Computed values

CeAg3As2 (P-3m1, #164) (lattice parameters set to CeAg3Sb2 values) was studied in DFT-r2SCAN, where its density of states N(E) averaged over approximately EF ± 0.2 eV equals 1.344 states/eV per atom, its degree of spin polarisation around EF equals 97.69 % and its largest local magnetic moment (spin contribution) equals 0.912 Bohr magnetons.

Zr3NbFe2 (P4/mmm, #123) was studied in r²SCAN+rVV10, where its density of states N(E) averaged over approximately EF ± 0.2 eV equals 0.635 states/eV per atom.

Within DFT-PBEsol, LaNiAs (P63/mmc) (on the lattice of LaNiSb) is found to have a density of states N(E) averaged over approximately EF ± 0.2 eV of 0.391 states/eV per atom and a largest local magnetic moment (spin contribution) of 0.000 Bohr magnetons.

Within rMS-RPBEl, Mg2Y6N (Fm-3m) is found to have a density of states N(E) averaged over approximately EF ± 0.2 eV of 0.954 states/eV per atom.

Within HSE06+D3(BJ), 1T-NbSe2 (P-3m1) (+1.2% uniaxial strain along [11-20]) is found to have a density of states N(E) averaged over approximately EF ± 0.2 eV of 0.432 states/eV per atom, a mean Fermi speed of 6.272 10⁵ m/s, a total energy per atom referenced to zero strain of 1.325 meV/atom and a tension-positive uniaxial stress of 1.750 GPa.

Sc3RhIr2Ge3 (Amm2, #38) (lattice parameters set to Sc3RhCo2Ge3 values) was studied in AM05, where its density of states N(E) averaged over approximately EF ± 0.2 eV equals 0.334 states/eV per atom.

Within PBEsol+SOC, Ir3Al3Si (R-3m, #166) is found to have a density of states N(E) averaged over approximately EF ± 0.2 eV of 0.452 states/eV per atom.

Sr2SnTe5 (Cm) was studied in TM, where its density of states N(E) averaged over approximately EF ± 0.2 eV equals 0.105 states/eV per atom.